DFT results

MnVCl4I2 (C2/m, no. 12)
functional: rVV10
V/N: 27 Å³/atom

Rb-K-Cu-Bi compound RbK2Cu3Bi2 (R-3m, no. 166)
functional: HSE06 hybrid DFT
C33: 32.50 GPa
C44: 13.23 GPa
Poisson's ratio (Hill): 0.273
longitudinal acoustic velocity (polycrystalline average): 2.457 km/s
shear sound speed (polycrystalline): 1.374 km/s
θD^el: 144.7 K

Ta-Mn-Ni-Rh compound TaMnNiRh (I-4m2, no. 119)
functional: PET-OMat-S (machine-learned potential)
V/N: 14 Å³/atom

trititanium aluminide (Pm-3n, no. 223)
functional: GGA-PBEsol
heat of formation: -0.2 eV per atom
lab value: Ti3Al (ε): formation enthalpy = -110 kJ/mol

barium lead tantalum oxide (BaPb2Ta2O8) (R3m, no. 160)
functional: GGA-PBEsol
remark: without LO-TO splitting
maximum zone-center phonon frequency (no LO-TO splitting): 894 cm-1

XA-type Fe2CoSi, +3% biaxial strain in the (001) plane, other dimensions held
functional: PET-OMat-S (machine-learned potential)
energy difference ΔE with respect to the unstrained lattice: 28.11 meV atom⁻¹
mean in-plane stress (negative in compression): 12.56 GPa

manganese nickel arsenide (MnNi2As) (P4/mmm, no. 123)
functional: GGA-PBEsol
mean density of states in a window of roughly ±0.4 eV centred on EF: 0.634 states/eV per atom
largest local spin magnetic moment μ_spin: 2.902 Bohr magnetons

Cu4AlGa2BS8 (C2), -1.5% biaxial strain in the (001) plane
functional: r2SCAN meta-GGA
V/N: 17 Å³/atom

ZnAl4As4Se (R3m, no. 160)
functional: MACE-MPA-0 (machine-learned potential)
C44: 29.88 GPa
Poisson's ratio (Hill): 0.309
longitudinal acoustic velocity (polycrystalline average): 5.610 km/s
shear sound speed (polycrystalline): 2.948 km/s
θD^el: 343.2 K

La2CCl2 (P-3m1, no. 164)
functional: mBEEF
electron effective mass: 0.69 m0

Sc-Ru-Au compound Sc5RuAu4 (P4/mmm, no. 123)
functional: PET-OMat-S (machine-learned potential)
incompressibility: 110 GPa

magnesium chromium fluoride (MgCrF5) (C2/c, no. 15), spins up-down-up-down
functional: HSE06 hybrid DFT
calculated Eg: 5.3 eV

Co-Al compound Co2Al3 (I4/mmm, no. 139), at 4.5 GPa
functional: GGA-PBEsol
remark: doubtful
longest Al bond length in the first coordination shell: 2.915 angstrom

Pb4Ga4GeS12 (P-421c)
functional: r2SCAN meta-GGA
remark: without LO-TO splitting
maximum zone-center phonon frequency (no LO-TO splitting): 405 cm-1

sodium uranium fluoride (NaUF6) (R-3, no. 148)
functional: SevenNet-0 (machine-learned potential)
lowest Γ-point phonon frequency excluding acoustic modes (imaginary reported as negative): -75.15 cm-1

ZnAl2S2TeSe (P1, no. 1)
functional: GGA-PBEsol
heat of formation: -0.8 eV per atom

LaAlTeSe (Pm, no. 6), -2.25% uniaxial strain along [010]
functional: HSE06 hybrid DFT
calculated direct gap Eg,dir: 1.190 eV
energy difference ΔE with respect to the unstrained lattice: 3.263 meV atom⁻¹
uniaxial normal stress (compression negative): -1.715 GPa

Y-Pb compound YPb2 (Cmcm, no. 63)
functional: HSE06 hybrid DFT
mean density of states in a window of roughly ±0.2 eV centred on EF: 0.383 states/eV per atom

Cu-Zn-Ga compound Cu5Zn2Ga (I4/mmm, no. 139)
functional: MACE-MPA-0 (machine-learned potential)
remark: without LO-TO splitting
maximum zone-center phonon frequency (no LO-TO splitting): 205 cm-1

Ti-Sn compound Ti3Sn (Pm-3m, no. 221)
functional: HSE12
mean density of states in a window of roughly ±0.2 eV centred on EF: 0.562 states/eV per atom
mean carrier speed at the Fermi energy: 3.859 10⁵ m/s

SrCo2SiGe (I4mm, no. 107), on the lattice of SrRh2SiGe
functional: r2SCAN meta-GGA
magnetic moment per atom: 0.2 μB/atom

Y3GaO6 (Cmc21), +2% biaxial strain in the (001) plane
functional: PET-MAD-S 1.6 (machine-learned potential)
V/N: 14 Å³/atom

Mo-Fe-Ir compound MoFeIr2 (P4/mmm, no. 123), +2.4% uniaxial strain along [001]
functional: MACE-MPA-0 (machine-learned potential)
energy difference ΔE with respect to the unstrained lattice: 9.986 meV atom⁻¹
uniaxial normal stress (compression negative): 9.499 GPa

C16H10ZnN4O2 (P-1, no. 2), at 2 GPa
functional: PET-OMAD-S+D3(BJ) (machine-learned potential)
remark: without LO-TO splitting
maximum zone-center phonon frequency (no LO-TO splitting): 3125 cm-1